First-principles data

1. non-crystalline In–Ga–Zn oxide with [In]:[Ga]:[Zn] = 2:3:1, O atom (bonded to 2 Ga and 1 Zn at 1.87 to 1.94 Å), quenched, defect-free, sample ID 4: r²SCAN with semicore states (remark: such values missed their lab check; a learned potential made the glass; the sign means little, as η is near 1) C_Q (e²qQ/h) of ¹⁷O 5.43 MHz
2. low-density a-InGaZnO$_{4}$ model with ρ = 5.53 g·cm⁻³, O atom (neighbours Ga at 1.89 Å (which has 4 O), Zn at 1.93 Å (4 O), Zn at 1.96 Å (4 O); 2.8 Å from the defect) at an O vacancy holding one H (charge -1; as H on metal; the missing O was bonded to 1 Ga and 2 Zn; nearest metals Zn at 1.2 Å, Zn at 1.8 Å, Ga at 1.9 Å, Zn at 3.3 Å and Ga at 3.8 Å): r²SCAN (remark: such values missed their lab check; a learned potential made the glass; it may ionize in a larger cell; metals trap two of the electrons, and in HSE06 such forms are almost never as stable as charge +1) C_Q (e²qQ/h) of ¹⁷O 3.41 MHz, η (EFG) 0.70
3. a-Ga-Zn-O (cation ratio Ga:Zn = 5:1), O atom (bonded to 3 Ga at 1.91 to 1.98 Å), quenched, defect-free, sample ID 8: LAK on r²SCAN geometries (remark: such values missed their lab check; a learned potential made the glass) C_Q (e²qQ/h) of ¹⁷O 5.61 MHz
4. non-crystalline In–Ga–Zn oxide with [In]:[Ga]:[Zn] = 2:1:3, O atom (bonded to 2 In and 2 Zn; 3.80 Å from the defect) at interstitial H (charge -1; as H on metal; nearest metals Zn at 1.6 Å, Zn at 1.7 Å, Ga at 2.5 Å, Zn at 2.5 Å and Ga at 3.0 Å): HSE06 on r²SCAN geometries (remark: such values missed their lab check; a learned potential made the glass; usually not the lowest form at this charge) C_Q (e²qQ/h) of ¹⁷O -2.13 MHz
5. amorphous Ga-Zn oxide (Ga:Zn = 1:1), O atom (bonded to 3 Zn; 3.15 Å from the defect) at an O vacancy (charge 0; the missing O was bonded to 1 Ga and 2 Zn; nearest metals Ga at 1.5 Å, Zn at 1.6 Å, Zn at 1.8 Å, Zn at 2.9 Å and Zn at 3.8 Å): HSE06 on r²SCAN geometries (remark: such values missed their lab check; a learned potential made the glass) C_Q (e²qQ/h) of ¹⁷O 5.63 MHz
6. a-In-Ga-O (cation ratio In:Ga = 3:1), O atom (bonded to 3 In and 1 Ga; 2.80 Å from the defect) at an O vacancy (charge 0; the missing O was bonded to 3 In and 1 Ga; nearest metals In at 1.5 Å, In at 2.4 Å, Ga at 2.5 Å, In at 2.6 Å and In at 2.8 Å): LAK on r²SCAN geometries (remark: such values missed their lab check; a learned potential made the glass; it may ionize in a larger cell; includes a lasting rearrangement of the glass; the sign means little, as η is near 1) C_Q (e²qQ/h) of ¹⁷O -2.74 MHz
7. non-crystalline In–Ga–Zn oxide with [In]:[Ga]:[Zn] = 1:4:1, O atom (bonded to 3 Ga; 2.67 Å from the defect) at an O vacancy (charge 0; the missing O was bonded to 3 Ga; nearest metals Ga at 1.5 Å, Ga at 1.6 Å, Ga at 2.6 Å, Ga at 3.5 Å and Zn at 3.5 Å): LAK on r²SCAN geometries (remark: such values missed their lab check; a learned potential made the glass) C_Q (e²qQ/h) of ¹⁷O 6.31 MHz
8. amorphous In-Ga oxide (In:Ga = 2:1), O atom (neighbours Ga at 1.88 Å (which has 5 O), Ga at 1.98 Å (6 O), In at 2.18 Å (5 O), In at 2.50 Å (4 O); 2.75 Å from the defect) at an O vacancy (charge 0; the missing O was bonded to 4 In; nearest metals In at 1.6 Å, In at 2.2 Å, In at 2.2 Å, In at 2.6 Å and In at 3.6 Å): r²SCAN (remark: such values missed their lab check; a learned potential made the glass) C_Q (e²qQ/h) of ¹⁷O 3.61 MHz, η (EFG) 0.88